| Crystal | System | Method | Remark | Result |
|---|---|---|---|---|
| H_i in a-Ga-Zn-O (Ga:Zn = 2:1) | 168-atom sample no. 2 | HSE06 | a learned potential made the glass; the activation energy is too high, to judge by measurements | long-range migration barrier from the deepest site (charge +1) 1.20 eV |
| O vacancy in amorphous In–Ga–O with a cation ratio In:Ga of 3:1 | 180-atom sample no. 1 | HSE06 | a learned potential made the glass; not checked against measurements | long-range migration barrier from the deepest site (charge +2) 1.29 eV |
| V_O defect in amorphous InGaZnO₄ | 168-atom sample no. 5 | HSE06 | a learned potential made the glass; not checked against measurements; corrected for the glass's own relaxation | long-range migration barrier from the deepest site (charge +2) 1.22 eV |
| hydrogen interstitial defect in amorphous In-Ga-Zn oxide of metal composition In:Ga:Zn = 5:1:3 | 168-atom sample no. 2 | HSE06 (relaxed in HSE06) | a learned potential made the glass; the activation energy is too high, to judge by measurements | long-range migration barrier from the deepest site (charge +1) 1.69 eV |
| H_i in a-Ga-Zn-O (Ga:Zn = 5:1) | 174-atom sample no. 8 | HSE06 (relaxed in HSE06) | a learned potential made the glass; the activation energy is too high, to judge by measurements | long-range migration barrier from the deepest site (charge +1) 1.41 eV |
| O vacancy in amorphous Ga–Zn–O with a cation ratio Ga:Zn of 1:5 | 150-atom sample no. 7 | HSE06 (relaxed in HSE06) | a learned potential made the glass; not checked against measurements; corrected for the glass's own relaxation | long-range migration barrier from the deepest site (charge +2) 1.43 eV |
| V_O in a-In-Ga-Zn-O (In:Ga:Zn = 2:3:1) | 174-atom sample no. 3 | HSE06 | a learned potential made the glass; not checked against measurements | long-range migration barrier from the deepest site (charge +2) 1.51 eV |
| H_i in a-In-Ga-O (In:Ga = 2:1) | 180-atom sample no. 7 | HSE06 | a learned potential made the glass; the activation energy is too high, to judge by measurements | long-range migration barrier from the deepest site (charge +1) 1.49 eV |
| O vacancy in amorphous In–Zn–O with a cation ratio In:Zn of 2:1 | 168-atom sample no. 5 | r2SCAN | a learned potential made the glass; not checked against measurements; corrected for the glass's own relaxation | long-range migration barrier from the deepest site (charge +2) 1.01 eV |
| H_i in a-In-Ga-O (In:Ga = 1:1) | mean over samples | HSE06 | a learned potential made the glass; the activation energy is too high, to judge by measurements | long-range migration barrier from the deepest site (charge +1) 1.51 eV |
| O vacancy in amorphous In–Zn–O with a cation ratio In:Zn of 1:2 | mean over samples | r2SCAN | a learned potential made the glass; not checked against measurements | long-range migration barrier from the deepest site (charge +2) 1.21 eV |
| V_O in a-In-Ga-Zn-O (In:Ga:Zn = 2:1:1) | 171-atom sample no. 4 | DD-PBE0 | a learned potential made the glass; not checked against measurements; the highest saddle's energy is only estimated; corrected for the glass's own relaxation | long-range migration barrier from the deepest site (charge +2) 1.11 eV |
| O vacancy in amorphous Ga–Zn–O with a cation ratio Ga:Zn of 1:1 | 162-atom sample no. 4 | HSE06 | a learned potential made the glass; not checked against measurements; corrected for the glass's own relaxation | long-range migration barrier from the deepest site (charge +2) 1.95 eV |
| hydrogen interstitial defect in amorphous In-Ga-Zn oxide of metal composition In:Ga:Zn = 2:1:3 | 162-atom sample no. 4 | HSE06 | a learned potential made the glass; the activation energy is too high, to judge by measurements; the highest saddle's energy is only estimated | long-range migration barrier from the deepest site (charge +1) 1.32 eV |
| hydrogen interstitial defect in amorphous In-Ga-Zn oxide of metal composition In:Ga:Zn = 1:3:2 | 168-atom sample no. 8 | HSE06 (relaxed in HSE06) | a learned potential made the glass; the activation energy is too high, to judge by measurements | long-range migration barrier from the deepest site (charge +1) 1.24 eV |
| O vacancy in amorphous Ga–Zn–O with a cation ratio Ga:Zn of 1:2 | 156-atom sample no. 4 | HSE06 (relaxed in HSE06) | a learned potential made the glass; not checked against measurements | long-range migration barrier from the deepest site (charge +2) 1.89 eV |
| O vacancy in amorphous In–Ga–O with a cation ratio In:Ga of 1:2 | 180-atom sample no. 3 | HSE06 | a learned potential made the glass; not checked against measurements | long-range migration barrier from the deepest site (charge +2) 1.15 eV |
| O vacancy in amorphous In–Zn–O with a cation ratio In:Zn of 1:1 | 162-atom sample no. 5 | r2SCAN | a learned potential made the glass; not checked against measurements; corrected for the glass's own relaxation | long-range migration barrier from the deepest site (charge +2) 1.10 eV |
| interstitial H in amorphous In-Ga-Zn oxide (In:Ga:Zn = 2:2:1) | 168-atom sample no. 5 | r2SCAN | a learned potential made the glass; the activation energy is too high, to judge by measurements | long-range migration barrier from the deepest site (charge +1) 1.33 eV |
| V_O in a-In-Ga-Zn-O (In:Ga:Zn = 4:1:1) | 174-atom sample no. 6 | HISS | a learned potential made the glass; not checked against measurements | long-range migration barrier from the deepest site (charge +2) 1.65 eV |
| H_i in a-In-Zn-O (In:Zn = 1:3) | 153-atom sample no. 4 | HSE06 | a learned potential made the glass; the activation energy is too high, to judge by measurements; the highest saddle's energy is only estimated | long-range migration barrier from the deepest site (charge +1) 1.14 eV |
| V_O in a-In-Ga-Zn-O (In:Ga:Zn = 1:2:1) | 171-atom sample no. 3 | HSE06 | a learned potential made the glass; not checked against measurements; the highest saddle's energy is only estimated; corrected for the glass's own relaxation | long-range migration barrier from the deepest site (charge +2) 1.57 eV |
| V_O in a-In-Ga-Zn-O (In:Ga:Zn = 1:1:2) | mean over samples | HSE06 | a learned potential made the glass; not checked against measurements | long-range migration barrier from the deepest site (charge +2) 1.32 eV |
| hydrogen interstitial defect in amorphous In-Ga-Zn oxide of metal composition In:Ga:Zn = 1:3:6 | 154-atom sample no. 6 | DD-PBE0 | a learned potential made the glass; the activation energy is too high, to judge by measurements | long-range migration barrier from the deepest site (charge +1) 1.15 eV |